Simulation summary

According to r2SCAN+rVV10, Ti2CuSb3 [P-4m2] has a calculated band gap of 0.00 eV. At the G0W0 with spin-orbit coupling level, GaTiTaO6 [P42nm] shows a calculated band gap of 3.73 eV. At the r2SCAN+U level, Cu8FeAl15O32 [C2/m] shows a calculated band gap of 1.30 eV. At the HSE06+D3 level, Cu2CdSiSe3S [Cm] shows a calculated band gap of 1.85 eV. At the r2SCAN level, Li24Nb7VO32 [R3m] shows a calculated band gap of 3.30 eV. At the r2SCANh level, SnNb2(CP3O12)(PO4)3 [R3] shows a calculated band gap of 3.69 eV. At the HSE06 level, CdIn4Sb4Se [R3m] shows a calculated band gap of 0.24 eV. According to HSE06, NaLaSn [P63/mmc] has a calculated band gap of 0.00 eV. According to HSE06, Ba3Pb2S7 [P21/c] has a calculated band gap of 2.14 eV. According to HSE06, chalcopyrite CuBSe2 has a calculated band gap of 2.38 eV. According to HSE06, beta-Zr2O(PO4)2 has a calculated band gap of 6.03 eV. According to HSE06, Cu2In2Te3S [C2] has a calculated band gap of 0.95 eV. According to PBEsol, BeIn16Ge7Te32 [I-4] has a calculated band gap of 0.49 eV. At the HSE06 level, Ba2La2O5 [Pnma] shows a calculated band gap of 3.96 eV. At the DD-RSH-CAM with spin-orbit coupling level, AgGaTeSe [I212121] shows a calculated band gap of 1.47 eV. At the HSE06 level, CaAlSiH [P3m1] shows a calculated band gap of 0.89 eV.